| Compound | System | Method | Remark | Result |
|---|---|---|---|---|
| Ir (fcc) sigma-7 (321)[-111] symmetric tilt grain boundary with B solute | Γ = 1/0.83 atoms/nm² | GGA-PBEsol | the same calculation in r2SCAN missed its lab check | solute binding energy at the most stable site relative to an interstitial site in bulk Ir, negative if bound -1.86 eV |
| interfacial C in the Ir(111)/Ti-TiN(111) coincidence interface (Ti-terminated TiN) | most favourable interstitial site, a single solute atom per 1.02 nm², 16:13 in-plane cell ratio, misoriented by 13.9°, TiN strained 0.8%/0.8% | r²SCAN | not checked against measurements; an idealized interface, with no sites tried inside the TiN | E<sub>seg</sub> relative to an interstitial site in bulk Ir (negative if bound) -2.23 eV |